Y3Sb2S (space group P-3m1), Pb substituting for Sb, 1 in 8 | N12 | DOS within ~0.4 eV of EF 0.342 states/eV per atom
Cu8Al3 (space group C2/m), Pb_Al defect (next to 1 Al and 11 Cu), 16.7% Pb | DFT-r2SCAN | DOS within ~0.4 eV of EF 0.262 states/eV per atom
HfSnTe2 (space group P4mm) | rVV10 | DOS within ~0.4 eV of EF 0.676 states/eV per atom | polycrystalline shear modulus in the Voigt-Reuss-Hill approximation 18.62 GPa | VRH-averaged elastic modulus E 48.53 GPa | Poisson's ratio from the Hill-averaged bulk and shear moduli 0.303
Ni5Ga6 (space group C2/m), V_Ni (q = 0) defect (site 2 of 3), 33-atom cell | DFT-r2SCAN | DOS within ~0.4 eV of EF 0.401 states/eV per atom